Computed values

r²SCAN run on cubic Nb1 Ti1 in Pm-3m, #221, (111) surface finished: E_surf = 2.19 J m-2
r²SCAN run on BiCd2O2(PO4) in Pnma finished: computed E_g (direct) = 3.17 eV
HSE run on cubic lithium aluminum disulfide (LiAlS2) in F-43m, #216 finished: computed E_g (direct) = 1.21 eV
r²SCAN+rVV10 run on cubic B1 Th4 in Pm-3m, #221, (111) surface finished: work function φ = 3.43 eV
DD-r²SCANH with spin-orbit coupling run on tetragonal Br2 La1 O2 Y1 in P4mm, #99 finished: lowest direct band-to-band transition energy minus band gap in DD-r2SCANH = 0.00 eV
r²SCAN run on cubic Au2 Cu1 Zr1 in Fm-3m, #225, (311) surface finished: work function φ = 4.05 eV
PET-MAD run on tetragonal Er1 Ge2 Ni2 in I4/mmm, #139, (103) surface finished: non-dissociative H2 adsorption energy for structures optimised and evaluated with a machine-learning interatomic potential = -0.36 eV
HSE (33% exact exchange) defect energies in mass action run on GaAs containing 10^19.7 Zn atoms/cm³, grown at 900 °C and anion richness 0.7 (0 = anion-poor, 1 = anion-rich) finished: decimal logarithm of the hole number density per cubic centimetre = 19.70, supersaturation Δμ = -0.266 eV
Our DFT code (LDA) run on Sb in Cu at 250 °C and −0.5 GPa (remark: positive pressure is hydrostatic tension) finished: solute-vacancy binding energy E_b = 0.600 eV, relaxation volume per solute atom = 11.0 Å^3, Q (impurity diffusion) = 1.68 eV, log10 of the solute diffusion coefficient in cm²/s = -18.27
r²SCAN+rVV10 run on tetragonal Au2 Cl6 Zr1 in I4/m, #87 finished: net magnetization = 0.00 μB/atom
r²SCAN run on tetragonal As2 Ba1 Pd2 in I4/mmm, #139, (112) surface finished: E_surf = 0.75 J m-2
Quantum ESPRESSO (PBE) run on 7-µm-thick zinc-blende AlGaN2 drift layer with a doping concentration of 2×10¹⁵ cm⁻³ finished: V_BR = 1410 V, tunneling current density at breakdown (log10) = -8.29 A/cm², field at which the electron ionization coefficient α equals 10⁴ cm⁻¹ = 3.22 MV/cm, impact ionisation threshold for holes = 3.75 eV